Ca2TiRuO6 (calcium titanium ruthenium oxide) (P2_1/c, no. 14) / r2SCAN (remark: the magnetic order is undecided) / lead of parallel spins over the best other order 0.0 meV per magnetic atom